DFT results

| Compound | Space group | System | Theory | Result |
|---|---|---|---|---|
| Ag₂Cs₃Cl₃Br₂ | I4/mmm | (100) face, 5.1 Å thin film | DFT (r2SCAN) | electron affinity 2.3 eV |
| SnZnPdIr | I-4m2 | neutral vacant Sn site (Va_Sn), calculated in a cell of 32 atoms | DFT (r2SCAN) | density of states within about 0.4 eV of the Fermi level 0.290 states/eV per atom |